Simulation summary

According to DFT-r2SCAN, IrCoCu2S4 (Pm, no. 6) (remark: doubtful) has a cell angle beta (conventional cell) of 107.0 deg.